Simulation summary

formula & system & functional & remark & O 1s BE shift (initial state only) vs. mean O BE of the defect-free film [eV] & ΔE$_{B}$(O 1s, initial state) with respect to the same site in the defect-free cell [eV] \\
\hline
low-density amorphous InGaZnO$_{4}$ (5.53 g/cm³) & O atom (bonded to 1 In, 1 Ga and 2 Zn; 3.33 Å from the defect) at an O vacancy holding one H (charge +1; as H on metal; the missing O was bonded to 2 In and 1 Zn; nearest metals In at 1.9 Å, In at 2.0 Å, In at 3.2 Å, Zn at 3.4 Å and In at 3.4 Å) & DFT-r2SCAN & not checked against measurements; a learned potential made the glass; includes a lasting rearrangement of the glass; without the cell's charged background, about 0.2 eV higher per unit of positive charge; with the core hole its sign may differ & 0.28 & 0.08 \\
amorphous In-Ga-Zn oxide (In:Ga:Zn = 5:1:3) & O atom (bonded to 2 In and 2 Zn; 3.83 Å from the defect) at interstitial H (charge -1; as a hydroxyl; nearest metals Zn at 2.4 Å, Ga at 2.5 Å, In at 2.6 Å, In at 2.7 Å and In at 2.8 Å) & DFT-r2SCAN & not checked against measurements; a learned potential made the glass; metals trap two of the electrons, and in HSE06 such forms are almost never as stable as charge +1; without the cell's charged background, about 0.2 eV higher per unit of positive charge; with the core hole its sign may differ & 0.01 & 0.01 \\
amorphous ternary oxide containing indium and zinc in a mole ratio of 1 to 5 & O atom (bonded to 1 In and 3 Zn; 2.83 Å from the defect) at interstitial H (charge +1; as a hydroxyl; nearest metals Zn at 2.4 Å, Zn at 2.4 Å, Zn at 2.4 Å, Zn at 2.5 Å and Zn at 2.5 Å) & DFT-r2SCAN & not checked against measurements; a learned potential made the glass; without the cell's charged background, about 0.2 eV higher per unit of positive charge; with the core hole its sign may differ & 0.44 & -0.19 \\
amorphous InGaZnO_x (In/Ga/Zn molar ratio 1/3/2) & O atom (bonded to 2 Ga and 1 Zn; 3.53 Å from the defect) at interstitial H (charge -1; as a hydroxyl; nearest metals Zn at 2.4 Å, In at 2.7 Å, In at 2.8 Å, Ga at 2.8 Å and Ga at 3.0 Å) & DFT-r2SCAN & not checked against measurements; a learned potential made the glass; it may ionize in a larger cell; metals trap two of the electrons, and in HSE06 such forms are almost never as stable as charge +1; without the cell's charged background, about 0.2 eV higher per unit of positive charge; with the core hole its sign may differ & -0.39 & -0.06 \\
amorphous ternary oxide containing gallium and zinc in a mole ratio of 1 to 1 & O atom (bonded to 1 Ga and 2 Zn; 2.76 Å from the defect) at an O vacancy holding one H (charge -1; as H on metal; the missing O was bonded to 2 Ga and 2 Zn; nearest metals Ga at 1.5 Å, Ga at 1.6 Å, Zn at 1.9 Å, Zn at 2.4 Å and Zn at 2.9 Å) & DFT-r2SCAN & not checked against measurements; a learned potential made the glass; metals trap two of the electrons, and in HSE06 such forms are almost never as stable as charge +1; without the cell's charged background, about 0.2 eV higher per unit of positive charge; with the core hole its sign may differ & -0.51 & -0.35 \\
amorphous ternary oxide containing indium and gallium in a mole ratio of 1 to 1 & O atom (bonded to 2 In and 1 Ga; 2.91 Å from the defect) at an O vacancy holding two H (charge 0; as two H on metals; the missing O was bonded to 1 In and 2 Ga; nearest metals Ga at 1.9 Å, Ga at 2.0 Å, In at 2.2 Å, In at 3.5 Å and Ga at 3.7 Å) & DFT-r2SCAN & not checked against measurements; a learned potential made the glass; with the core hole its sign may differ & 0.09 & -0.05 \\
amorphous In-Ga-Zn oxide (In:Ga:Zn = 4:2:3) & O atom (bonded to 1 Ga and 2 Zn; to 1 In, 1 Ga and 2 Zn without the defect; 3.01 Å from the defect) at an O vacancy (charge +2; the missing O was bonded to 1 In, 2 Ga and 1 Zn; nearest metals In at 2.2 Å, Ga at 2.2 Å, Ga at 2.4 Å, Zn at 3.1 Å and Ga at 3.2 Å) & DFT-r2SCAN & not checked against measurements; a learned potential made the glass; the structure isn't a minimum in HSE06; without the cell's charged background, about 0.2 eV higher per unit of positive charge; with the core hole its sign may differ & -0.37 & -0.28 \\
amorphous InGaZnO_x (In/Ga/Zn molar ratio 1/3/6) & O atom (bonded to 2 In and 2 Zn; to 2 In and 1 Zn without the defect; 3.67 Å from the defect) at an O vacancy holding one H (charge -1; as H on metal; the missing O was bonded to 1 In, 1 Ga and 1 Zn; nearest metals Ga at 2.1 Å, Zn at 2.3 Å, Zn at 3.1 Å, In at 3.4 Å and Zn at 3.5 Å) & DFT-r2SCAN & not checked against measurements; a learned potential made the glass; it may ionize in a larger cell; metals trap two of the electrons, and in HSE06 such forms are almost never as stable as charge +1; without the cell's charged background, about 0.2 eV higher per unit of positive charge; with the core hole its sign may differ & -0.58 & -0.14 \\
amorphous InGaZnO_x (In/Ga/Zn molar ratio 2/2/1) & O atom (bonded to 3 Ga; 2.38 Å from the defect) at interstitial H (charge +1; as a hydroxyl; nearest metals Ga at 2.3 Å, Zn at 2.6 Å, Ga at 2.9 Å, In at 3.1 Å and Ga at 3.2 Å) & DFT-r2SCAN & not checked against measurements; a learned potential made the glass; includes a lasting rearrangement of the glass; without the cell's charged background, about 0.2 eV higher per unit of positive charge; with the core hole its sign may differ & 0.58 & 0.02 \\
amorphous In-Ga oxide (In:Ga = 2:1) & O atom (neighbours Ga at 1.91 Å (which has 4 O), Ga at 1.97 Å (5 O), In at 2.23 Å (5 O), In at 2.26 Å (5 O); 2.9 Å from the defect) at an O vacancy (charge +2; the missing O was bonded to 2 In and 1 Ga; nearest metals Ga at 1.8 Å, In at 2.5 Å, In at 2.6 Å, In at 2.9 Å and In at 3.4 Å) & DFT-r2SCAN & not checked against measurements; a learned potential made the glass; includes a lasting rearrangement of the glass; without the cell's charged background, about 0.2 eV higher per unit of positive charge; with the core hole its sign may differ & 0.42 & 0.36 \\
amorphous InGaZnO_x (In/Ga/Zn molar ratio 2/1/2) & O atom (bonded to 1 In, 1 Ga and 1 Zn; 3.60 Å from the defect) at an O vacancy holding one H (charge -1; as H on metal; the missing O was bonded to 1 In, 1 Ga and 2 Zn; nearest metals Ga at 1.5 Å, In at 1.9 Å, Zn at 2.2 Å, In at 3.0 Å and In at 3.6 Å) & DFT-r2SCAN & not checked against measurements; a learned potential made the glass; metals trap two of the electrons, and in HSE06 such forms are almost never as stable as charge +1; without the cell's charged background, about 0.2 eV higher per unit of positive charge; with the core hole its sign may differ & -0.10 & -0.07 \\
amorphous InGaZnO_x (In/Ga/Zn molar ratio 3/1/1) & O atom (bonded to 4 In; 3.53 Å from the defect) at interstitial H (charge +1; as a hydroxyl; nearest metals In at 2.6 Å, In at 2.7 Å, Zn at 2.9 Å, In at 2.9 Å and In at 3.1 Å) & DFT-r2SCAN & not checked against measurements; a learned potential made the glass; without the cell's charged background, about 0.2 eV higher per unit of positive charge; with the core hole its sign may differ & 0.14 & 0.05 \\
amorphous ternary oxide containing indium and zinc in a mole ratio of 1 to 3 & O atom (bonded to 1 In and 3 Zn; 3.39 Å from the defect) at an O vacancy holding one H (charge -1; as H on metal; the missing O was bonded to 4 Zn; nearest metals Zn at 1.3 Å, Zn at 1.7 Å, Zn at 1.7 Å, Zn at 2.8 Å and In at 3.3 Å) & DFT-r2SCAN & not checked against measurements; a learned potential made the glass; it may ionize in a larger cell; metals trap two of the electrons, and in HSE06 such forms are almost never as stable as charge +1; includes a lasting rearrangement of the glass; without the cell's charged background, about 0.2 eV higher per unit of positive charge; with the core hole its sign may differ & 0.16 & 0.12 \\
amorphous ternary oxide containing indium and zinc in a mole ratio of 1 to 2 & O atom (bonded to 2 In and 2 Zn; 2.60 Å from the defect) at an O vacancy holding two H (charge 0; as two H on metals; the missing O was bonded to 4 In; nearest metals In at 2.3 Å, In at 2.6 Å, In at 2.6 Å, In at 2.8 Å and Zn at 3.0 Å) & DFT-r2SCAN & not checked against measurements; a learned potential made the glass; with the core hole its sign may differ & 0.43 & -0.33 \\
amorphous Ga2O3 & O atom (bonded to 4 Ga; to 3 Ga without the defect; 2.76 Å from the defect) at an O vacancy (charge +2; the missing O was bonded to 3 Ga; nearest metals Ga at 1.7 Å, Ga at 2.0 Å, Ga at 2.0 Å, Ga at 3.0 Å and Ga at 3.5 Å) & DFT-r2SCAN & not checked against measurements; a learned potential made the glass; includes a lasting rearrangement of the glass; without the cell's charged background, about 0.2 eV higher per unit of positive charge; with the core hole its sign may differ & 0.02 & 0.18 \\
amorphous InGaZnO_x (In/Ga/Zn molar ratio 10/1/1) & O atom (bonded to 2 In and 1 Zn; 3.13 Å from the defect) at an O vacancy (charge +2; the missing O was bonded to 3 In; nearest metals In at 2.1 Å, In at 2.3 Å, In at 2.5 Å, In at 2.9 Å and In at 3.4 Å) & DFT-r2SCAN & not checked against measurements; a learned potential made the glass; without the cell's charged background, about 0.2 eV higher per unit of positive charge; with the core hole its sign may differ & -0.55 & -0.13 \\
amorphous ternary oxide containing indium and gallium in a mole ratio of 1 to 5 & O atom (bonded to 1 In and 3 Ga; 2.52 Å from the defect) at an O vacancy (charge +2; the missing O was bonded to 2 In and 2 Ga; nearest metals Ga at 2.0 Å, In at 2.4 Å, In at 3.0 Å, Ga at 3.1 Å and In at 3.3 Å) & DFT-r2SCAN & not checked against measurements; a learned potential made the glass; includes a lasting rearrangement of the glass; without the cell's charged background, about 0.2 eV higher per unit of positive charge; with the core hole its sign may differ & 0.21 & 0.57 \\
amorphous InGaZnO_x (In/Ga/Zn molar ratio 1/4/1) & O atom (bonded to 1 In and 2 Ga; 3.43 Å from the defect) at an O vacancy holding two H (charge +2; as one H on metal and a hydroxyl; the missing O was bonded to 3 Ga; nearest metals Ga at 1.8 Å, Ga at 2.4 Å, Ga at 2.8 Å, Ga at 2.9 Å and Ga at 3.1 Å) & DFT-r2SCAN & not checked against measurements; a learned potential made the glass; without the cell's charged background, about 0.2 eV higher per unit of positive charge; with the core hole its sign may differ & -0.13 & 0.11 \\
amorphous In-Ga-Zn oxide (In:Ga:Zn = 3:1:2) & O atom (bonded to 1 In, 1 Ga and 1 Zn; 3.04 Å from the defect) at an O vacancy (charge +2; the missing O was bonded to 2 In and 1 Ga; nearest metals In at 2.3 Å, In at 2.4 Å, Ga at 2.6 Å, Zn at 3.4 Å and Ga at 3.5 Å) & DFT-r2SCAN & not checked against measurements; a learned potential made the glass; without the cell's charged background, about 0.2 eV higher per unit of positive charge; with the core hole its sign may differ & 0.41 & 0.18 \\
amorphous InGaZnO_x (In/Ga/Zn molar ratio 1/2/1) & O atom (bonded to 1 In and 2 Ga; 1.59 Å from the defect) at interstitial H (charge -1; as a hydroxyl; nearest metals Ga at 2.5 Å, Ga at 2.6 Å, Ga at 2.6 Å, In at 2.7 Å and Ga at 3.4 Å) & DFT-r2SCAN & not checked against measurements; a learned potential made the glass; metals trap two of the electrons, and in HSE06 such forms are almost never as stable as charge +1; includes a lasting rearrangement of the glass; without the cell's charged background, about 0.2 eV higher per unit of positive charge; with the core hole its sign may differ & 0.36 & 0.45 \\
amorphous InGaZnO_x (In/Ga/Zn molar ratio 2/1/1) & O atom (bonded to 2 In and 1 Ga; 3.15 Å from the defect) at interstitial H (charge -1; as H on metal; nearest metals Ga at 1.6 Å, Zn at 2.4 Å, In at 2.7 Å, In at 3.3 Å and In at 3.3 Å) & DFT-r2SCAN & not checked against measurements; a learned potential made the glass; usually not the lowest form at this charge; without the cell's charged background, about 0.2 eV higher per unit of positive charge; with the core hole its sign may differ & -0.27 & -0.09 \\
amorphous ternary oxide containing indium and zinc in a mole ratio of 1 to 1 & O atom (neighbours Zn at 2.02 Å (which has 3 O), Zn at 2.03 Å (5 O), In at 2.06 Å (5 O), In at 2.15 Å (5 O); 2.67 Å from the defect) at an O vacancy (charge 0; the missing O was bonded to 3 In and 1 Zn; nearest metals Zn at 1.8 Å, In at 2.0 Å, In at 2.5 Å, In at 2.7 Å and Zn at 2.8 Å) & DFT-r2SCAN & not checked against measurements; a learned potential made the glass; with the core hole its sign may differ & 0.17 & 0.38 \\
amorphous InGaZnO_x (In/Ga/Zn molar ratio 5/1/6) & O atom (bonded to 2 In and 1 Ga; 3.87 Å from the defect) at interstitial H (charge +1; as a hydroxyl; nearest metals Zn at 2.4 Å, Zn at 2.5 Å, In at 2.5 Å, Zn at 2.5 Å and Ga at 2.6 Å) & DFT-r2SCAN & not checked against measurements; a learned potential made the glass; without the cell's charged background, about 0.2 eV higher per unit of positive charge; with the core hole its sign may differ & 0.11 & 0.07 \\
amorphous InGaZnO_x (In/Ga/Zn molar ratio 1/1/4) & O atom (bonded to 1 Ga and 3 Zn; 2.93 Å from the defect) at an O vacancy holding one H (charge +1; as H on metal; the missing O was bonded to 2 Ga and 1 Zn; nearest metals Zn at 1.9 Å, Ga at 1.9 Å, Ga at 1.9 Å, Ga at 3.2 Å and Ga at 3.4 Å) & DFT-r2SCAN & not checked against measurements; a learned potential made the glass; without the cell's charged background, about 0.2 eV higher per unit of positive charge; with the core hole its sign may differ & 0.56 & 0.27 \\
amorphous ternary oxide containing indium and gallium in a mole ratio of 1 to 2 & O atom (bonded to 1 In and 2 Ga; 3.11 Å from the defect) at an O vacancy holding one H (charge +1; as H on metal; the missing O was bonded to 4 Ga; nearest metals Ga at 1.8 Å, Ga at 2.0 Å, Ga at 2.2 Å, Ga at 2.2 Å and Ga at 3.3 Å) & DFT-r2SCAN & not checked against measurements; a learned potential made the glass; without the cell's charged background, about 0.2 eV higher per unit of positive charge; with the core hole its sign may differ & -0.11 & 0.10 \\
amorphous InGaZnO_x (In/Ga/Zn molar ratio 2/3/1) & O atom (bonded to 1 In and 2 Ga; 3.28 Å from the defect) at an O vacancy (charge +2; the missing O was bonded to 1 In, 2 Ga and 1 Zn; nearest metals Ga at 1.9 Å, Ga at 2.2 Å, Zn at 2.3 Å, In at 2.7 Å and Ga at 3.0 Å) & DFT-r2SCAN & not checked against measurements; a learned potential made the glass; without the cell's charged background, about 0.2 eV higher per unit of positive charge; with the core hole its sign may differ & 0.41 & 0.17 \\
amorphous InGaZnO_x (In/Ga/Zn molar ratio 3/2/1) & O atom (bonded to 4 In; 3.69 Å from the defect) at an O vacancy (charge 0; the missing O was bonded to 2 In and 2 Ga; nearest metals In at 2.1 Å, In at 2.1 Å, Ga at 2.1 Å, Ga at 2.4 Å and In at 3.5 Å) & DFT-r2SCAN & not checked against measurements; a learned potential made the glass; with the core hole its sign may differ & -0.37 & -0.05 \\
amorphous InGaZnO_x (In/Ga/Zn molar ratio 4/1/1) & O atom (of a hydroxyl; neighbours Zn at 1.92 Å (which has 5 O), In at 2.26 Å (5 O); H at 0.974 Å; 0.97 Å from the defect) at interstitial H (charge -1; as a hydroxyl; nearest metals Zn at 2.5 Å, In at 2.8 Å, In at 2.8 Å, Ga at 3.0 Å and Ga at 3.1 Å) & DFT-r2SCAN & not checked against measurements; a learned potential made the glass; it may ionize in a larger cell; metals trap two of the electrons, and in HSE06 such forms are almost never as stable as charge +1; without the cell's charged background, about 0.2 eV higher per unit of positive charge; with the core hole its sign may differ & -0.11 & -0.03 \\